Simulation summary

SiO2/4H-SiC (polar faces), Si dangling bond (backed by three O) with Sb in place of the Si (charge 0; 4.8 Å into the amorphous SiO2 from the interface at the Si face (0001) of 4H-SiC; nearest its centre are Sb at 0.0 Å, O at 1.9 Å and O at 1.9 Å) in a stack | PBEsol on HSE06 geometries (remark: atoms' shifts narrowly missed their lab check; one small model of the interface) | defect-induced Si 2p core-level binding energy shift (initial-state approximation, single atom at 3.8 Å from the defect centre, lower-valued of 2 groups there): 0.04 eV | initial-state Si 2p BE shift due to the defect for the atom with the higher of 2 distinct values 3.8 Å from its center: 0.12 eV | defect-induced O 1s BE shift in the initial-state approximation (one atom, 3.8 Å from the defect center): -0.06 eV | defect-induced Si 2p BE shift in the initial-state approximation (one atom, 4.0 Å from the defect center): 0.07 eV
SiO2/Si0.75Ge0.25(001) system with the in-plane lattice parameter fixed to that of Si, Ge vacancy (charge -2; 7.7 Å into the Si0.75Ge0.25 from the interface; nearest its centre are Si at 1.2 Å, Ge at 2.1 Å and Si at 2.1 Å) in a stack | PBEsol on HSE06 geometries (remark: atoms' shifts narrowly missed their lab check; one small model of the interface; the alloy is an ordered stand-in) | defect-induced Si 2p BE shift in the initial-state approximation (one atom, 1.2 Å from the defect center): 0.40 eV | defect-induced Ge 2p BE shift in the initial-state approximation (one atom, 2.1 Å from the defect center): -0.84 eV | defect-induced Si 2p core-level binding energy shift (initial-state approximation, single atom at 2.1 Å from the defect centre, lower-valued of 2 groups there): -0.65 eV | initial-state Si 2p BE shift due to the defect for the atom with the higher of 2 distinct values 2.1 Å from its center: -0.56 eV | defect-induced Si 2p XPS binding energy shift in the initial-state approximation for an atom located 3.5 Å from the center of the defect, ranked 3rd of the 3 types there in descending order of value: -0.61 eV | initial-state Si 2p core-level shift (CLS) in binding energy due to the defect for a single atom at 3.5 Å from its centre (2nd highest in value of 3 inequivalent sites there): -0.55 eV